First-principles data

At the DFT-LDA level, ordered GaAs0.75Sb0.25 in #160 (under biaxial strain of -0.8% in the (0001) plane) shows a strain energy of 1.397 meV per atom and a mean in-plane stress σ∥ (positive = tensile) of -1.216 GPa.

At the DFT (PBE) level, L10 RhTi (under biaxial strain of +1.2% in the (001) plane) (remark: doubtful) shows a strain energy of 2.576 meV per atom.

At the non-SCC DFTB (tight binding) level, silica in #1 (under biaxial strain of -0.5% in the (001) plane) shows a strain energy of 0.178 meV per atom and a mean in-plane stress σ∥ (positive = tensile) of -0.311 GPa.

At the DFT (PBEsol) level, zinc-blende cadmium telluride in #216 (under biaxial strain of +3% in the (111) plane) shows a strain energy of 13.15 meV per atom and a mean in-plane stress σ∥ (positive = tensile) of 2.086 GPa.

At the PET-OMat-S (machine-learned potential) level, FeGaO3 in #148 (-3% axial strain in the [1-100] direction) shows a strain energy of 7.347 meV per atom and a uniaxial stress (tension positive) of -7.739 GPa.

At the WC level, CoFe in #35 ((010)-plane biaxial strain: +4.5%, cell clamped out of plane) (remark: doubtful: it includes the strain energy of another functional's geometry) shows a strain energy of 48.01 meV per atom.

According to PET-OMAD-S (machine-learned potential), ordered Hf0.25Ti0.75Si0.5Ge0.5 in #6 (-3.6% [100] uniaxial strain, lateral dimensions fixed) has a strain energy of 19.05 meV per atom and a uniaxial stress (tension positive) of -11.30 GPa.

According to DFT (PBEsol), ScTaO4 in Pnc2 (-1.6% uniaxial strain along [001]) has a strain energy of 1.596 meV per atom and a uniaxial stress (tension positive) of -2.803 GPa.

At the SevenNet-l3i5 (machine-learned potential) level, CuFe5Se6 in #164 (-3% [11-20] uniaxial strain, lateral dimensions fixed) (remark: doubtful: a control may not isolate what it is meant to, or may not be quite as described) shows a strain energy of 6.848 meV per atom and a uniaxial stress (tension positive) of -3.807 GPa.

According to PET-OMat-S (machine-learned potential), BaPbZr2O6 in P4/mmm (+3% uniaxial strain along [110], other dimensions held) has a strain energy of 10.35 meV per atom and a uniaxial stress (tension positive) of 7.178 GPa.

According to SevenNet-0 (machine-learned potential), Ba2ZrPbO6 in P4/mmm (+2% uniaxial strain along [001]) has a strain energy of 3.758 meV per atom and a uniaxial stress (tension positive) of 3.666 GPa.

At the PET-MAD-S 1.6 (machine-learned potential) level, Ta2N2PCl in Pc (+2% biaxial strain in the (010) plane, other dimensions held) shows a strain energy of 12.71 meV per atom and a mean in-plane stress σ∥ (positive = tensile) of 6.692 GPa.